Calculations on a Pb-for-In substitution (5-fold site) in Cd3In2O6 (space group R3m, rhombohedral) (1 of 6 replaced) with DFT-PBEsol yield a calculated energy gap between occupied and unoccupied states of 0.000 eV.
With DFT (LDA), we obtain for an Ag-for-Rh substitution in Rh6B2Sn3Bi2 (space group P-62m, hexagonal) (1 of 12 replaced) a N(E) within ~0.4 eV of E_F of 0.458 states/eV per atom.
Calculations on Ba2Y2AgAuTe6 (space group Amm2, orthorhombic) with PET-OMat-S (machine-learned potential) yield a maximum phonon frequency at Γ (simulation cell) of 154.6 1/cm and an alloy formation enthalpy from the Cmcm parent compounds BaYAgTe3 and BaYAuTe3 of -0.261 meV/atom.
Calculations on a (11-20) slab of SrMnF6 (space group R-3m, rhombohedral) (film 7.1 angstroms in thickness) with HISS yield an electron affinity (EA) of 5.46 eV.
With DFT-HSE06, we obtain for Hf6In2S (space group Fm-3m, cubic) a calculated largest energy gap near the Fermi level of 0.237 eV and a calculated energy gap between occupied and unoccupied states of 0.237 eV.
With DFT-HSE06, we obtain for AgCu3 (space group P4/mmm) a calculated bandgap of 0.00 eV.
Calculations on a Sn-for-Bi substitution (site 2 of 2) in SrBiO3 (space group C2/c, monoclinic) (1 of 8 replaced) with rev-vdW-DF2 (remark: doubtful: it includes the strain energy of another functional's geometry) yield a substitution energy of -0.94 eV.
Calculations on a (110) slab of Heusler TaNi2Al (film 6.3 angstroms in thickness) with DFT-HSE06 (remark: doubtful: it includes the strain energy of another functional's geometry) yield a specific surface energy of 2.28 J/m2.
Calculations on a (101) slab of Ba4Ga (space group I4/m, tetragonal) (film 11.6 angstroms in thickness) with PET-MAD-S 1.6 (machine-learned potential) yield a specific surface energy of 0.45 J/m2.
Calculations on a (11-20) slab of BaRhCu2 (space group R-3m, rhombohedral) (film 4.3 angstroms in thickness) with rev-vdW-DF2 (remark: doubtful: it includes the strain energy of another functional's geometry) yield a specific surface energy of 1.15 J/m2.
Calculations on a (100) slab of Co2Al (space group Cmmm, orthorhombic) (film 8.0 angstroms in thickness) with optB88-vdW (remark: doubtful: it includes the strain energy of another functional's geometry) yield a specific surface energy of 2.27 J/m2.
With HSEsol, we obtain for a neutral Pt-on-S antisite in HfPtS2Se2 (space group P-3m1) (24-atom cell) a calculated largest energy gap near the Fermi level of 1.484 eV and a calculated energy gap between occupied and unoccupied states of 1.484 eV.